Calculated properties

When a Nb-on-Hf substitution paired with a F-on-O substitution in baddeleyite-type hafnia (lowest formation energy configuration for each q) is calculated with r2SCAN meta-GGA (remark: not checked against measurements), the relaxation volume (charge 0) is 2.6 Å³.